Calculated properties

Calculations on a polar o-phase (Pca21) ZrO$_2$ (100) film with 6 layers of metal ions and vacuum on both sides (polar axis c, 1×2 cell, bare, doped with 1 Ce for Zr per 51 Å² cell, dopants in the outermost cation layer) with r²SCAN+rVV10 (remark: not checked against measurements) yield a ⟨ECoN⟩ of Ce of 4.5, an avg. bond length (Ce) of 2.173 Å, an avg. Ce partial charge (Bader) of 2.34 e and an average change in bond vectors far from the dopants of 0.01 Å.